With PBEsol ΔSCF on r2SCAN+rVV10 geometries, we obtain for a surface Ru atom (bonded to H, O and 9 Ru, and to N of the adsorbate; 0.9 Å below the adsorbate-free surface's top heavy atom) beside the adsorbed product of the step NH3 → NH2* + H* (NH3 dissociates at a bond to H) on Ru(0001), with a quarter layer of O in hcp hollows (2×2) (coverage 0.99 per nm²) (remark: the product may have lower forms) a Ru 3d5/2 core-electron binding energy (CEBE) from EF on a scale anchored to one measured line of 280.20 eV and a Ru 3d5/2 relative binding energy (substrate line set to zero) of 0.21 eV.